With r²SCAN+rVV10, we obtain for Bi₂AuCa₄ (R-3m) a free-carrier plasma energy without interband screening of 2.52 eV, a position of the lowest plasmon resonance of 10.56 eV, an absorptance averaged over the solar spectrum in the opaque limit of 60 %, a luminous transmittance T_lum for a 10 nm thin film of 35 %, a width of the photon-energy range with hyperbolic dispersion of 0.00 eV and a ⟨ε_2^inter⟩ (800–2500 nm) of 10.
Calculations on Pt₄Nb₉Ge (I4/mcm) with r²SCAN yield a free-carrier plasma energy without interband screening of 2.23 eV, a minimum Drude plasma frequency over polarization directions of 1.97 eV, a position of the lowest plasmon resonance of 15.81 eV, a plasmonic figure of merit −ε′/ε″ at 633 nm of 0.10, an absorptance averaged over the solar spectrum in the opaque limit of 36 % and a luminous transmittance T_lum for a 10 nm thin film of 15 %.
With r²SCAN+rVV10, we obtain for BaCu3Te3 (P63/m) a free-carrier plasma energy without interband screening of 2.01 eV, a minimum Drude plasma frequency over polarization directions of 1.68 eV, a position of the lowest plasmon resonance of 1.18 eV, a width of the transparent window on the high-energy side of the plasmon of 0.00 eV, an absorptance averaged over the solar spectrum in the opaque limit of 72 % and a luminous transmittance T_lum for a 10 nm thin film of 74 %.
Calculations on ZrPt6In (P4/mmm) with r²SCAN yield a free-carrier plasma energy without interband screening of 3.67 eV, a minimum Drude plasma frequency over polarization directions of 3.59 eV, a position of the lowest plasmon resonance of 20.59 eV, an absorptance averaged over the solar spectrum in the opaque limit of 42 %, a luminous transmittance T_lum for a 10 nm thin film of 14 % and a width of the photon-energy range with hyperbolic dispersion of 0.00 eV.
With r²SCAN, we obtain for Al₃Ru₂La₂ (C2/m) a free-carrier plasma energy without interband screening of 3.02 eV, a minimum Drude plasma frequency over polarization directions of 2.38 eV, a position of the lowest plasmon resonance of 13.71 eV, a plasmonic figure of merit −ε′/ε″ at 633 nm of 0.08, an absorptance averaged over the solar spectrum in the opaque limit of 42 % and a luminous transmittance T_lum for a 10 nm thin film of 24 %.
With r²SCAN, we obtain for HfFeSi2 (Pnma) a free-carrier plasma energy without interband screening of 2.03 eV, a minimum Drude plasma frequency over polarization directions of 0.93 eV, a position of the lowest plasmon resonance of 20.53 eV, an absorptance averaged over the solar spectrum in the opaque limit of 48 %, a luminous transmittance T_lum for a 10 nm thin film of 16 % and a width of the photon-energy range with hyperbolic dispersion of 0.00 eV.
Calculations on Pt₆Rh₂Nb (P4₂/mnm) with r²SCAN yield a free-carrier plasma energy without interband screening of 4.97 eV, a minimum Drude plasma frequency over polarization directions of 4.82 eV, a plasmonic figure of merit −ε′/ε″ at 633 nm of 0.23, an absorptance averaged over the solar spectrum in the opaque limit of 29 %, a luminous transmittance T_lum for a 10 nm thin film of 12 % and a width of the photon-energy range with hyperbolic dispersion of 0.00 eV.
Calculations on Al₄ZnCu₃Sr₂ (P-4m2) with r²SCAN yield a free-carrier plasma energy without interband screening of 5.45 eV, a minimum Drude plasma frequency over polarization directions of 4.61 eV, a position of the lowest plasmon resonance of 12.49 eV, a plasmonic figure of merit −ε′/ε″ at 633 nm of 0.95, an absorptance averaged over the solar spectrum in the opaque limit of 30 % and a luminous transmittance T_lum for a 10 nm thin film of 33 %.
Calculations on BeFe₂W (Fm-3m) with r²SCAN yield a free-carrier plasma energy without interband screening of 3.22 eV, a position of the lowest plasmon resonance of 17.81 eV, an absorptance averaged over the solar spectrum in the opaque limit of 43 %, a luminous transmittance T_lum for a 10 nm thin film of 18 % and a ⟨ε_2^inter⟩ (800–2500 nm) of 36.
Calculations on Hf₃N₂ (R-3c) with r²SCAN yield a free-carrier plasma energy without interband screening of 3.07 eV, a minimum Drude plasma frequency over polarization directions of 2.73 eV, a position of the lowest plasmon resonance of 14.77 eV, an absorptance averaged over the solar spectrum in the opaque limit of 50 %, a luminous transmittance T_lum for a 10 nm thin film of 38 % and a width of the photon-energy range with hyperbolic dispersion of 0.00 eV.
Calculations on ReSi (P2₁3) with r²SCAN yield a free-carrier plasma energy without interband screening of 3.66 eV, an absorptance averaged over the solar spectrum in the opaque limit of 50 %, a luminous transmittance T_lum for a 10 nm thin film of 27 % and a ⟨ε_2^inter⟩ (800–2500 nm) of 32.
Calculations on CuTlAsSe₃ (P2₁/m) with r²SCAN+rVV10 yield a free-carrier plasma energy without interband screening of 2.07 eV, a minimum Drude plasma frequency over polarization directions of 1.01 eV, a position of the lowest plasmon resonance of 15.65 eV, an absorptance averaged over the solar spectrum in the opaque limit of 58 %, a luminous transmittance T_lum for a 10 nm thin film of 24 % and a width of the photon-energy range with hyperbolic dispersion of 0.00 eV.